Computed values

crystal	symmetry	case	functional	remark	result
NiCu	P-6m2	Fe substituting for Ni (site 3 of 3), 6.67% Fe	GGA-PBEsol	doubtful: the cells may be in different spin or electronic states, so their differences needn't come from the stated change	density of states within about 0.4 eV of the Fermi level 0.966 states/eV per atom; net spin moment of the cell 8.224 μB
GaAl4As3Sb2	R3m	(11-20) slab, 4.2 Å thick layer	GGA-PBEsol	-	electron affinity 3.79 eV